Compound, Symmetry, System, Functional, Calculated band gap [eV], lab value
SrIn2As2, P63/mmc, -, BEEF-vdW, 0.0, -
half-Heusler HfPdSn, F-43m, -, HSEsol, 0.6, -
brownmillerite Sr2Co2O5, Ima2, -, revTPSS, 0.0, -
cesium germanium triiodide, R3m, structure relaxed with r2SCAN+rVV10, an optimally tuned hybrid with spin-orbit coupling, 1.3, band gap = 1.6 eV